When Lu2AuO2Br3 in No. 11 is calculated with HSE, the theoretical Eg is 2.78 eV.
When ZrH in No. 148 is calculated with r²SCAN, the theoretical Eg is 0.00 eV.